Computed values

Crystal & Symmetry & Case & Method & P solution enthalpy [eV] & Solution energy of P at the solubility limit [eV] & Misfit volume of P [Å^3] & Change in heat of solution ΔH_sol on going from the elemental reference to saturation [eV] \\
\hline
PtGe2 & P21/c & dilute P solute & DFT (r2SCAN) & -0.43 & 0.25 & -4.1 & 0.68 \\